formula & case & theory & remark & shortest bond length Zr-O [Å] & longest bond length Zr-O [Å] & bond length Zr-Cl (to the adsorbate) [Å] \\
\hline
bare monoclinic ZrO2(-111) & surface Zr atom (bonded to 6 O, and to Cl of the adsorbate; 1.3 Å below the adsorbate-free surface's top heavy atom; one of 3 alike) beside reacted SOCl2 (split into ClOS (on O and Zr) and Cl (on Zr)), coverage 0.75 per nm² & r2SCAN+rVV10 & other products may be lower & 2.04 & 2.21 & 2.66 \\